DFT results

compound & space group & system & theory & remark & result & experimental value \\
\hline
AgSbSe₂ & P4/mmm & uniaxial [110] strain of +1.5% & DFT-PBE & - & density of states within about 0.2 eV of the Fermi level 0.284 states/eV per atom; mean Fermi velocity 4.171 10⁵ m/s & - \\
CHf & Fm3̄m & in the HfN lattice & DFT-r2SCAN & - & density of states within about 0.2 eV of the Fermi level 0.120 states/eV per atom & - \\
MoTe₄Ti & - & 2D sheet & rev-vdW-DF2 & - & density of states within about 0.2 eV of the Fermi level 0.797 states/eV per atom & - \\
austenite (Fe) & - & - & DFT-PBEsol & not the ground state & density of states within about 0.2 eV of the Fermi level 1.598 states/eV per atom; mean Fermi velocity 3.777 10⁵ m/s; largest spin moment on one atom 0.000 μB & ordered moment 0.7 μB (γ (fcc), for Fe, approximate, metastable γ-Fe at low temperature) \\
CCrHfN & P3m1 & - & DFT-r2SCAN & - & density of states within about 0.2 eV of the Fermi level 0.391 states/eV per atom; mean Fermi velocity 3.196 10⁵ m/s & - \\
Hf₂Y & R3̄m & - & RPBE & - & density of states within about 0.2 eV of the Fermi level 1.183 states/eV per atom; mean Fermi velocity 2.972 10⁵ m/s & - \\
CGeSi₂ & Pmm2 & - & DFT (LDA) & - & density of states within about 0.2 eV of the Fermi level 0.094 states/eV per atom & - \\
HfTa2C2Si & P-3m1 & at 2.5 GPa & vdW-DF-cx & - & density of states within about 0.2 eV of the Fermi level 0.581 states/eV per atom & - \\
Cd₂KLaO₄ & P4/mmm & - & PBE+D3 & - & density of states within about 0.2 eV of the Fermi level 0.089 states/eV per atom & - \\
Hf₂NbSi₄Zr & Pmmm & - & DFT-PBE & - & density of states within about 0.2 eV of the Fermi level 0.482 states/eV per atom & - \\
MoSe₄Ta & P6̄m2 & biaxial ε∥ = +1%, (0001) plane & DFT-r2SCAN & - & density of states within about 0.2 eV of the Fermi level 0.405 states/eV per atom & - \\
C₂GeLu₆Zn & P4/mmm & - & revPBE & - & density of states within about 0.2 eV of the Fermi level 0.385 states/eV per atom & - \\
fluorite-type PtAl2 & Fm-3m & -1% biaxial strain in the (001) plane & DFT-r2SCAN & - & density of states within about 0.2 eV of the Fermi level 0.378 states/eV per atom; mean Fermi velocity 10.32 10⁵ m/s & - \\
IrSi₂V & Pmc2₁ & - & DFT-PBEsol & doubtful: the average over energy may be far from the value at the Fermi level itself, and can even change the other way & density of states within about 0.2 eV of the Fermi level 0.494 states/eV per atom & - \\
MoNb & Cmmm & - & DFT-PBEsol & - & density of states within about 0.2 eV of the Fermi level 0.606 states/eV per atom; mean Fermi velocity 7.880 10⁵ m/s & - \\
S & Pm3̄m & - & DFT-PBEsol & - & density of states within about 0.2 eV of the Fermi level 0.445 states/eV per atom; shear modulus (Hill average) 18.99 GPa; Young's modulus (Hill average) 53.53 GPa; elastic constant C11 150.5 GPa; elastic constant C12 72.87 GPa; elastic constant C44 11.25 GPa & S (Fddd): Young's modulus 19.5 GPa; S (orthorhombic, Fddd): shear modulus 5.3 GPa (single crystal, 298 K, isotropic aggregate value) \\
ordered PdGe₀.₂₅Si₀.₇₅ & R3 & - & DFT-PBE & - & density of states within about 0.2 eV of the Fermi level 0.295 states/eV per atom & - \\
GaGe₂SbTe₅ & P3m1 & biaxial ε∥ = +0.75%, (0001) plane & WC & - & density of states within about 0.2 eV of the Fermi level 0.262 states/eV per atom & - \\
TiAl2 & Cmmm & +1% uniaxial strain along [010] & DFT (LDA) & - & density of states within about 0.2 eV of the Fermi level 0.436 states/eV per atom; energy relative to the unstrained cell 0.827 meV/atom; uniaxial stress, positive in tension 1.954 GPa & - \\
Al₆MoTi & Cmmm & - & WC & - & density of states within about 0.2 eV of the Fermi level 0.255 states/eV per atom & - \\
CHf₄In₂N & P3̄m1 & - & DFT (LDA) & - & density of states within about 0.2 eV of the Fermi level 0.348 states/eV per atom & - \\
BaH₆Hf & R3̄m & - & AM05 & - & density of states within about 0.2 eV of the Fermi level 0.084 states/eV per atom & - \\
PbSi2CGe2 & P3m1 & +1.6% biaxial strain in the (0001) plane & DFT (LDA) & - & density of states within about 0.2 eV of the Fermi level 0.253 states/eV per atom & - \\
Hf2Cu & Fd-3m & - & DFT (LDA) & - & density of states within about 0.2 eV of the Fermi level 0.826 states/eV per atom & - \\